Computed values

| Formula | Symmetry | Method | Formation energy from the elements [eV per atom] |
|---|---|---|---|
| Ni4Cu5Sn3 | P3m1, No. 156 | vdW-DF2 | 0.13 |
| Sc4AlGaN6 | C2 | PET-OMAD-S (machine-learned potential) | -1.59 |
| K2HgSnCl6 | P4/mmm, No. 123 | DFT-PBE | -1.29 |
| PbSrHf2O6 | P4mm, No. 99 | DFT-r2SCAN | -3.18 |
| iridium ditelluride | Pnnm, No. 58 | PET-OMat-S (machine-learned potential) | -0.23 |
| Pr2Cr12Ni9C6 | Fm-3m, No. 225 | DFT-PBE | 0.15 |
| W2Nb3 | Fmmm, No. 69 | PET-OMAD-S (machine-learned potential) | -0.01 |
| MgSnO2 | P-6m2, No. 187 | MACE-MPA-0 (machine-learned potential) | -1.63 |